Simulation summary

[ωB97X-D3(BJ)] precursor complex in the gas-phase ligand metathesis of ReCl5 with SiH3N(CH3)2 yielding Re(N(CH3)2)Cl4 and SiH3Cl, 2S+1 = 3: relative entropy at 298 K and 1 bar (vs. separated reactants) = -195.3 J/(mol K), sum of Hirshfeld atomic charges Σq over the fragment from reactant 1 = -0.17 e, spin density summed over the first reactant's atoms = 1.97
[optB86b-vdW on r2SCAN geometries] Ru2Al3 (space group I4/mmm), Cr diffusion by exchange with a vacancy, replacing aluminum, with an aluminum-site vacancy as its partner: m_Cr at the TS = 1.13 μB
[PBEsol] Ru (space group P63/mmc), adsorbed Br* on the (0001) facet, bromine bonded to 3 terrace ruthenium atoms in an fcc hollow in the middle of the terrace, one adsorbate per 8.1 Å of step, for the close-packed B step with a triangular microfacet on unreconstructed vicinal (01-19), terraces of mean width 10.5 Å separated by alternating A and B steps (remark: converged only to about 0.04 eV): work function minus that of the bare surface = -0.09 eV
[HISS + one-dimensional multiphonon theory with HSE06 coupling] rutile SnO2 (space group P42/mnm), substitutional Os impurity at the Sn site (Os_Sn), net spin moment: 1 μB for charge +3, 0 μB for charge +2 (remark: the repulsion is overstated; such values missed their lab check badly, and real capture can be far faster): hole-capture cross section of the +2 charge state at 300 K, direct multiphonon process = 6.2e-24 cm²
[r2SCAN molecular dynamics] SiO2 α-quartz (0001) with 9.7 Q2 silanols per nm², subsequently modified by adding 0.7 HF per nm², recoil ejection of SiF(OH) from the surface, entire SiF(OH) fragment knocked perpendicularly away from the surface, initially held by 2 Si–O bonds with its Si atom 3.17 Å lower than the highest atom, lateral cell area 1.44 nm², 0 K (remark: not checked against measurements): estimated residual outward kinetic energy of SiFO(OH) after escape, for a recoil energy of 19.86 eV = 1.74 eV
[optB88-vdW on rev-vdW-DF2 geometries] adsorbate-free Co(0001) surface, ordered monolayer of the alcohol C12H26O (R-OH → RO* + ½ H2, R = dodecyl) (remark: not checked against measurements; a small difference, which magnifies errors): reaction energy ΔEr per molecule inserted into the monolayer (from 3.81 to 4.76 molecules/nm², negative if downhill) = -2.4 eV, reaction energy ΔEr per molecule inserted into the monolayer (from 4.76 to 5.44 molecules/nm², negative if downhill) = -1.1 eV
[harmonic transition-state theory on RPBE//rev-vdW-DF2] loss of one H atom from adsorbed HCOOH to the Rh(111) surface, leaving HCOO* and H*, at a PF3 precoverage of 3.0 per nm², 1.01 nm² surface supercell (remark: any barrier to entering the layer is left out): log10 of the reactive uptake coefficient at 300 °C, excluding site blocking by the layer = -7.0
[r2SCAN+rVV10] Pca2_1 HfO2 (111) slab in vacuum (6 cation layers), polarization along c, 1×2 surface cell, positive and negative polar surfaces bearing 2 OH⁻ and 2 H⁺ respectively, Y-doped (2 on Hf sites, with 1 O vacancy, per 90 Å² cell), dopants in the surface cation layer on the positive side (remark: not checked against measurements; sensitive to the arrangement of H): doping-induced change in the vacuum level difference (positive polar surface minus negative polar surface) = -0.01 eV